Computed values

When an O atom (bonded to 4 Zn; 3.47 Å from the defect) at an O vacancy (charge +2; the missing O was bonded to 4 Zn; nearest metals Zn at 1.8 Å, Zn at 1.9 Å, Zn at 2.0 Å, Zn at 2.1 Å and Zn at 3.0 Å) in amorphous oxide of In and Zn in the atomic ratio 1:3 is calculated with DFT (r2SCAN) (remark: not checked against measurements; a learned potential made the glass; without the cell's charged background, about 0.2 eV higher per unit of positive charge; with the core hole its sign may differ), the initial-state O 1s binding-energy shift (relative to its element's mean in the defect-free film) is 0.34 eV and the initial-state O 1s binding-energy shift (relative to the same atom without the defect) is 0.12 eV.
We ran DFT (r2SCAN) on an O atom (bonded to 2 In and 1 Ga; 3.99 Å from the defect) at interstitial H (charge -1; as a hydroxyl; nearest metals Ga at 2.3 Å, Zn at 2.6 Å, In at 2.7 Å, Ga at 2.8 Å and In at 2.8 Å) in amorphous In-Ga-Zn-O (In:Ga:Zn = 3:1:2) (remark: not checked against measurements; a learned potential made the glass; it may ionize in a larger cell; metals trap two of the electrons, and in HSE06 such forms are almost never as stable as charge +1; without the cell's charged background, about 0.2 eV higher per unit of positive charge; with the core hole its sign may differ) and found that its initial-state O 1s binding-energy shift (relative to its element's mean in the defect-free film) is -0.17 eV and its initial-state O 1s binding-energy shift (relative to the same atom without the defect) is -0.14 eV.
When an O atom (bonded to 3 In and 1 Ga; 3.96 Å from the defect) at interstitial H (charge -1; as a hydroxyl; nearest metals Ga at 2.4 Å, In at 2.5 Å, In at 2.7 Å, In at 2.9 Å and In at 3.0 Å) in amorphous oxide of In and Ga in the atomic ratio 2:1 is calculated with DFT (r2SCAN) (remark: not checked against measurements; a learned potential made the glass; the structure isn't a minimum in HSE06; it may ionize in a larger cell; metals trap two of the electrons, and in HSE06 such forms are almost never as stable as charge +1; without the cell's charged background, about 0.2 eV higher per unit of positive charge; with the core hole its sign may differ), the initial-state O 1s binding-energy shift (relative to its element's mean in the defect-free film) is -0.10 eV and the initial-state O 1s binding-energy shift (relative to the same atom without the defect) is -0.10 eV.
We ran DFT (r2SCAN) on an O atom (bonded to 3 In; 3.49 Å from the defect) at interstitial H (charge -1; as H on metal; nearest metals In at 1.8 Å, In at 1.9 Å, Ga at 2.6 Å, Ga at 3.0 Å and Ga at 3.1 Å) in amorphous oxide of In and Ga in the atomic ratio 1:2 (remark: not checked against measurements; a learned potential made the glass; usually not the lowest form at this charge; includes a lasting rearrangement of the glass; without the cell's charged background, about 0.2 eV higher per unit of positive charge; with the core hole its sign may differ) and found that its initial-state O 1s binding-energy shift (relative to its element's mean in the defect-free film) is -0.47 eV and its initial-state O 1s binding-energy shift (relative to the same atom without the defect) is 0.06 eV.
When an O atom (bonded to 2 Ga and 1 Zn; 3.76 Å from the defect) at interstitial H (charge +1; as a hydroxyl; nearest metals Zn at 2.4 Å, Ga at 2.4 Å, In at 2.6 Å, In at 2.6 Å and In at 2.7 Å) in amorphous In-Ga-Zn-O (In:Ga:Zn = 1:2:1) is calculated with DFT (r2SCAN) (remark: not checked against measurements; a learned potential made the glass; without the cell's charged background, about 0.2 eV higher per unit of positive charge; with the core hole its sign may differ), the initial-state O 1s binding-energy shift (relative to its element's mean in the defect-free film) is -0.03 eV and the initial-state O 1s binding-energy shift (relative to the same atom without the defect) is 0.04 eV.
We ran DFT (r2SCAN) on an O atom (neighbours Ga at 1.80 Å (which has 4 O), Ga at 1.81 Å (4 O), Zn at 1.94 Å (4 O); 2.79 Å from the defect) at an O vacancy (charge +2; the missing O was bonded to 2 Ga and 1 Zn; nearest metals Zn at 2.2 Å, Ga at 2.7 Å, Ga at 3.3 Å, Ga at 3.5 Å and Zn at 3.5 Å) in amorphous oxide of Ga and Zn in the atomic ratio 2:1 (remark: not checked against measurements; a learned potential made the glass; without the cell's charged background, about 0.2 eV higher per unit of positive charge; with the core hole its sign may differ) and found that its initial-state O 1s binding-energy shift (relative to its element's mean in the defect-free film) is 0.15 eV and its initial-state O 1s binding-energy shift (relative to the same atom without the defect) is 0.39 eV.
When an O atom (neighbours In at 2.10 Å (which has 6 O), In at 2.15 Å (5 O), In at 2.29 Å (5 O), In at 2.42 Å (6 O)) in amorphous In-Zn oxide (In:Zn = 5:1) (defect-free, quenched sample 5) is calculated with DFT (r2SCAN) (remark: not checked against measurements; a learned potential made the glass), the initial-state O 1s binding-energy shift (relative to its element's mean in the defect-free film) is 0.35 eV.
When an O atom (bonded to 1 In and 3 Ga; to 1 In and 2 Ga without the defect; 3.82 Å from the defect) at an O vacancy (charge 0; the missing O was bonded to 3 Ga; nearest metals Ga at 1.9 Å, Ga at 2.2 Å, Ga at 2.4 Å, Ga at 2.6 Å and Ga at 3.9 Å) in amorphous oxide of In and Ga in the atomic ratio 1:5 is calculated with DFT (r2SCAN) (remark: not checked against measurements; a learned potential made the glass; with the core hole its sign may differ), the initial-state O 1s binding-energy shift (relative to its element's mean in the defect-free film) is -0.14 eV and the initial-state O 1s binding-energy shift (relative to the same atom without the defect) is -0.09 eV.
We ran DFT (r2SCAN) on an O atom (bonded to 1 In and 3 Zn; 3.29 Å from the defect) at an O vacancy holding one H (charge -1; as H on metal; the missing O was bonded to 2 In and 2 Zn; nearest metals Zn at 1.8 Å, Zn at 1.9 Å, In at 2.1 Å, In at 2.6 Å and Zn at 3.7 Å) in amorphous In-Ga-Zn-O (In:Ga:Zn = 3:1:1) (remark: not checked against measurements; a learned potential made the glass; it may ionize in a larger cell; metals trap two of the electrons, and in HSE06 such forms are almost never as stable as charge +1; without the cell's charged background, about 0.2 eV higher per unit of positive charge; with the core hole its sign may differ) and found that its initial-state O 1s binding-energy shift (relative to its element's mean in the defect-free film) is 0.46 eV and its initial-state O 1s binding-energy shift (relative to the same atom without the defect) is -0.09 eV.
When an O atom (bonded to 1 In, 1 Ga and 2 Zn; 2.74 Å from the defect) at an O vacancy holding one H (charge -1; as H on metal; the missing O was bonded to 1 Ga and 3 Zn; nearest metals Zn at 1.7 Å, Ga at 2.1 Å, Zn at 2.5 Å, Zn at 2.8 Å and In at 2.8 Å) in amorphous In-Ga-Zn-O (In:Ga:Zn = 2:1:2) is calculated with DFT (r2SCAN) (remark: not checked against measurements; a learned potential made the glass; it may ionize in a larger cell; metals trap two of the electrons, and in HSE06 such forms are almost never as stable as charge +1; without the cell's charged background, about 0.2 eV higher per unit of positive charge; with the core hole its sign may differ), the initial-state O 1s binding-energy shift (relative to its element's mean in the defect-free film) is -0.09 eV and the initial-state O 1s binding-energy shift (relative to the same atom without the defect) is 0.07 eV.
When an O atom (bonded to 1 Ga and 3 Zn; 3.62 Å from the defect) at an O vacancy holding one H (charge -1; as H on metal; the missing O was bonded to 1 In, 1 Ga and 2 Zn; nearest metals Zn at 1.6 Å, Zn at 1.8 Å, Ga at 2.2 Å, In at 2.3 Å and Zn at 2.6 Å) in amorphous In-Ga-Zn oxide (In:Ga:Zn = 1:3:6) is calculated with DFT (r2SCAN) (remark: not checked against measurements; a learned potential made the glass; it may ionize in a larger cell; metals trap two of the electrons, and in HSE06 such forms are almost never as stable as charge +1; without the cell's charged background, about 0.2 eV higher per unit of positive charge; with the core hole its sign may differ), the initial-state O 1s binding-energy shift (relative to its element's mean in the defect-free film) is 0.48 eV and the initial-state O 1s binding-energy shift (relative to the same atom without the defect) is -0.08 eV.
We ran DFT (r2SCAN) on an O atom (bonded to 2 In and 2 Zn; 3.72 Å from the defect) at an O vacancy holding one H (charge -1; as H on metal; the missing O was bonded to 1 In and 3 Zn; nearest metals Zn at 2.0 Å, Zn at 2.2 Å, In at 2.2 Å, Zn at 2.4 Å and Zn at 3.2 Å) in amorphous In-Ga-Zn-O (In:Ga:Zn = 2:1:3) (remark: not checked against measurements; a learned potential made the glass; it may ionize in a larger cell; metals trap two of the electrons, and in HSE06 such forms are almost never as stable as charge +1; without the cell's charged background, about 0.2 eV higher per unit of positive charge; with the core hole its sign may differ) and found that its initial-state O 1s binding-energy shift (relative to its element's mean in the defect-free film) is -0.09 eV and its initial-state O 1s binding-energy shift (relative to the same atom without the defect) is -0.25 eV.
We ran DFT (r2SCAN) on an O atom (bonded to 3 Ga; 3.06 Å from the defect) at interstitial H (charge +1; as a hydroxyl; nearest metals Ga at 2.5 Å, Ga at 2.6 Å, Ga at 3.1 Å, Ga at 3.4 Å and Ga at 3.5 Å) in amorphous oxide of Ga and Zn in the atomic ratio 5:1 (remark: not checked against measurements; a learned potential made the glass; without the cell's charged background, about 0.2 eV higher per unit of positive charge; with the core hole its sign may differ) and found that its initial-state O 1s binding-energy shift (relative to its element's mean in the defect-free film) is 0.03 eV and its initial-state O 1s binding-energy shift (relative to the same atom without the defect) is 0.22 eV.
When an O atom (bonded to 3 In and 1 Zn; to 2 In and 1 Zn without the defect; 3.93 Å from the defect) at interstitial H (charge +1; as a hydroxyl; nearest metals Ga at 2.3 Å, In at 2.5 Å, Ga at 2.8 Å, In at 2.9 Å and Zn at 3.0 Å) in amorphous In-Ga-Zn-O (In:Ga:Zn = 5:1:3) is calculated with DFT (r2SCAN) (remark: not checked against measurements; a learned potential made the glass; includes a lasting rearrangement of the glass; without the cell's charged background, about 0.2 eV higher per unit of positive charge; with the core hole its sign may differ), the initial-state O 1s binding-energy shift (relative to its element's mean in the defect-free film) is -0.06 eV and the initial-state O 1s binding-energy shift (relative to the same atom without the defect) is 0.71 eV.
We ran DFT (r2SCAN) on an O atom (bonded to 2 Ga and 1 Zn; 2.23 Å from the defect) at interstitial H (charge +1; as a hydroxyl; nearest metals Ga at 2.4 Å, Zn at 2.7 Å, In at 2.7 Å, Ga at 2.8 Å and In at 3.2 Å) in amorphous In-Ga-Zn-O (In:Ga:Zn = 3:2:1) (remark: not checked against measurements; a learned potential made the glass; without the cell's charged background, about 0.2 eV higher per unit of positive charge; with the core hole its sign may differ) and found that its initial-state O 1s binding-energy shift (relative to its element's mean in the defect-free film) is 0.40 eV and its initial-state O 1s binding-energy shift (relative to the same atom without the defect) is 0.10 eV.
When an O atom (neighbours Ga at 1.80 Å (which has 4 O), In at 2.14 Å (6 O), In at 2.14 Å (6 O)) in amorphous In-Ga-Zn-O (In:Ga:Zn = 2:3:1) (melt-quench model no. 6, without defects) is calculated with DFT (r2SCAN) (remark: not checked against measurements; a learned potential made the glass), the initial-state O 1s binding-energy shift (relative to its element's mean in the defect-free film) is -0.30 eV.
We ran DFT (r2SCAN) on an O atom (bonded to 3 Ga; 3.24 Å from the defect) at an O vacancy with one H 2.8 Å away (charge -1; as H on metal; the missing O was bonded to 2 Ga and 1 Zn; the metals nearest to the vacant site are Ga at 1.5 Å, Zn at 1.9 Å, Ga at 2.1 Å, Zn at 3.3 Å and Ga at 3.4 Å) in amorphous Ga-Zn oxide (Ga:Zn = 1:1) (remark: not checked against measurements; a learned potential made the glass; metals trap two of the electrons; without the cell's charged background, about 0.2 eV higher per unit of positive charge; with the core hole its sign may differ) and found that its initial-state O 1s binding-energy shift (relative to its element's mean in the defect-free film) is 0.10 eV and its initial-state O 1s binding-energy shift (relative to the same atom without the defect) is -0.15 eV.
When an O atom (bonded to 3 Ga and 1 Zn; 2.92 Å from the defect) at interstitial H (charge +1; as a hydroxyl; nearest metals Zn at 2.5 Å, Ga at 2.5 Å, Ga at 2.6 Å, Zn at 2.6 Å and Ga at 2.7 Å) in amorphous In-Ga-Zn oxide (In:Ga:Zn = 1:4:1) is calculated with DFT (r2SCAN) (remark: not checked against measurements; a learned potential made the glass; without the cell's charged background, about 0.2 eV higher per unit of positive charge; with the core hole its sign may differ), the initial-state O 1s binding-energy shift (relative to its element's mean in the defect-free film) is -0.12 eV and the initial-state O 1s binding-energy shift (relative to the same atom without the defect) is -0.03 eV.
When an O atom (bonded to 1 Ga and 3 Zn; 3.26 Å from the defect) at interstitial H (charge +1; as a hydroxyl; nearest metals Zn at 2.3 Å, Zn at 2.4 Å, Ga at 2.6 Å, Zn at 2.7 Å and Zn at 3.1 Å) in amorphous oxide of Ga and Zn in the atomic ratio 1:2 is calculated with DFT (r2SCAN) (remark: not checked against measurements; a learned potential made the glass; includes a lasting rearrangement of the glass; without the cell's charged background, about 0.2 eV higher per unit of positive charge; with the core hole its sign may differ), the initial-state O 1s binding-energy shift (relative to its element's mean in the defect-free film) is 0.48 eV and the initial-state O 1s binding-energy shift (relative to the same atom without the defect) is 0.37 eV.
We ran DFT (r2SCAN) on an O atom (bonded to 2 In and 2 Zn; 3.25 Å from the defect) at an O vacancy (charge +2; the missing O was bonded to 2 In and 2 Zn; nearest metals Zn at 2.2 Å, In at 2.3 Å, In at 2.5 Å, Zn at 2.5 Å and In at 3.4 Å) in amorphous In-Ga-Zn-O (In:Ga:Zn = 10:1:1) (remark: not checked against measurements; a learned potential made the glass; without the cell's charged background, about 0.2 eV higher per unit of positive charge; with the core hole its sign may differ) and found that its initial-state O 1s binding-energy shift (relative to its element's mean in the defect-free film) is -0.02 eV and its initial-state O 1s binding-energy shift (relative to the same atom without the defect) is 0.00 eV.
When an O atom (bonded to 4 In; 2.50 Å from the defect) at interstitial H (charge -1; as H on metal; nearest metals Zn at 1.7 Å, Zn at 2.0 Å, In at 2.0 Å, In at 2.8 Å and Zn at 3.3 Å) in amorphous oxide of In and Zn in the atomic ratio 1:2 is calculated with DFT (r2SCAN) (remark: not checked against measurements; a learned potential made the glass; it may ionize in a larger cell; usually not the lowest form at this charge; without the cell's charged background, about 0.2 eV higher per unit of positive charge; with the core hole its sign may differ), the initial-state O 1s binding-energy shift (relative to its element's mean in the defect-free film) is -0.24 eV and the initial-state O 1s binding-energy shift (relative to the same atom without the defect) is -0.19 eV.
We ran DFT (r2SCAN) on an O atom (bonded to 2 In, 1 Ga and 1 Zn; 2.93 Å from the defect) at an O vacancy (charge +2; the missing O was bonded to 3 In; nearest metals In at 2.1 Å, In at 2.2 Å, In at 2.4 Å, Ga at 3.2 Å and In at 3.3 Å) in glassy InGaZnO$_{4}$ (remark: not checked against measurements; a learned potential made the glass; without the cell's charged background, about 0.2 eV higher per unit of positive charge; with the core hole its sign may differ) and found that its initial-state O 1s binding-energy shift (relative to its element's mean in the defect-free film) is 0.21 eV and its initial-state O 1s binding-energy shift (relative to the same atom without the defect) is 0.20 eV.
When an O atom (neighbours Ga at 1.93 Å (which has 4 O), In at 2.14 Å (4 O), Ga at 2.22 Å (5 O), In at 2.24 Å (5 O)) in amorphous oxide of In and Ga in the atomic ratio 3:1 (melt-quench model no. 7, without defects) is calculated with DFT (r2SCAN) (remark: not checked against measurements; a learned potential made the glass), the initial-state O 1s binding-energy shift (relative to its element's mean in the defect-free film) is 0.54 eV.
We ran DFT (r2SCAN) on an O atom (bonded to 1 In and 3 Zn; 3.81 Å from the defect) at interstitial H (charge -1; as a hydroxyl; nearest metals Zn at 2.3 Å, Zn at 2.6 Å, In at 2.7 Å, In at 2.9 Å and In at 2.9 Å) in amorphous In-Ga-Zn oxide (In:Ga:Zn = 5:1:6) (remark: not checked against measurements; a learned potential made the glass; it may ionize in a larger cell; metals trap two of the electrons, and in HSE06 such forms are almost never as stable as charge +1; includes a lasting rearrangement of the glass; without the cell's charged background, about 0.2 eV higher per unit of positive charge; with the core hole its sign may differ) and found that its initial-state O 1s binding-energy shift (relative to its element's mean in the defect-free film) is 0.53 eV and its initial-state O 1s binding-energy shift (relative to the same atom without the defect) is -0.18 eV.